DFT results

Task: estimate the r2SCAN+rVV10 result for wurtzite Al0.75Sc0.25N with Mg on 6.25% of the cation sites and compensating vacancies on 2.08% of the N sites (stress-free, one quasi-random Al33Sc12Mg3N47 cell).
Answer: clamped static relative permittivity perpendicular to the c axis 9.19 and ε∥(0) for E ∥ c at fixed strain 12.82

Q: What does r2SCAN+rVV10 give for gallium-doped wurtzite Al0.75Sc0.25N (8.33% of cation sites) ((0001)-oriented film at +3% biaxial strain, single Al32Sc12Ga4N48 special quasirandom structure) (remark: not checked against measurements)?
A: The clamped static relative permittivity perpendicular to the c axis is 9.74 and the ε∥(0) for E ∥ c at fixed strain is 14.16.

Task: estimate the DFT (r2SCAN) result for antimony-doped wurtzite AlN (16.7% of cation sites) (unstressed, disorder represented by a single Al40Sb8N48 quasirandom cell).
Answer: clamped static relative permittivity perpendicular to the c axis 15.19 and ε∥(0) for E ∥ c at fixed strain 18.47

Q: What does r2SCAN+rVV10 give for zinc- and silicon-codoped wurtzite AlN, with 8.33% and 8.33% of cation sites occupied, respectively (unstressed, disorder represented by a single Al40Zn4Si4N48 quasirandom cell)?
A: The clamped static relative permittivity perpendicular to the c axis is 8.13 and the ε∥(0) for E ∥ c at fixed strain is 9.54.

Q: What does DFT-PBEsol give for wurtzite-phase ZnO ((0001) growth plane, +1% biaxial strain) (remark: not checked against measurements)?
A: The clamped static relative permittivity perpendicular to the c axis is 10.23 and the ε∥(0) for E ∥ c at fixed strain is 11.10.

Q: What does r2SCAN+rVV10 give for wurtzite GaN with Sb on 16.7% of the cation sites (stress-free, one quasi-random Ga40Sb8N48 cell) (remark: not checked against measurements; the gap is narrow, which makes responses unsure)?
A: The clamped static relative permittivity perpendicular to the c axis is 18.10 and the ε∥(0) for E ∥ c at fixed strain is 19.18.

Q: What does DFT (LDA) give for gadolinium-doped wurtzite AlN (8.33% of cation sites) ((0001)-oriented film at +2% biaxial strain, single Al44Gd4N48 special quasirandom structure) (remark: not checked against measurements)?
A: The clamped static relative permittivity perpendicular to the c axis is 9.24 and the ε∥(0) for E ∥ c at fixed strain is 11.35.

Task: estimate the DFT (LDA) result for wurtzite AlN with Sc on 16.7% of the cation sites, with the dopants confined to every second basal plane (stress-free, Al40Sc8N48 cell).
Answer: clamped static relative permittivity perpendicular to the c axis 9.03 and ε∥(0) for E ∥ c at fixed strain 10.98

Q: What does DFT (r2SCAN) give for lanthanum-doped wurtzite Al0.75Sc0.25N (8.33% of cation sites) ((0001)-oriented film at -3% biaxial strain, single Al32Sc12La4N48 special quasirandom structure) (remark: not checked against measurements)?
A: The clamped static relative permittivity perpendicular to the c axis is 10.68 and the ε∥(0) for E ∥ c at fixed strain is 13.48.

Task: estimate the DFT (LDA) result for wurtzite AlN with Mg on 8.33% of the cation sites and Hf on 8.33% of the cation sites ((0001) film at +3% biaxial strain, one quasi-random Al40Mg4Hf4N48 cell) (remark: not checked against measurements).
Answer: clamped static relative permittivity perpendicular to the c axis 9.17 and ε∥(0) for E ∥ c at fixed strain 12.83

Q: What does DFT (r2SCAN) give for calcium- and silicon-codoped wurtzite Al0.67Sc0.33N, with 2.08% and 2.08% of cation sites occupied, respectively (unstressed, disorder represented by a single Al30Sc16SiCaN48 quasirandom cell)?
A: The clamped static relative permittivity perpendicular to the c axis is 9.59 and the ε∥(0) for E ∥ c at fixed strain is 13.02.

Q: What does DFT (LDA) give for columnar-ordered Sc-substituted wurtzite GaN (Sc on 33.3% of cation sites, filled columns parallel to the c axis) (relaxed lattice, Ga32Sc16N48 simulation cell) (remark: not checked against measurements)?
A: The clamped static relative permittivity perpendicular to the c axis is 10.98 and the ε∥(0) for E ∥ c at fixed strain is 13.02.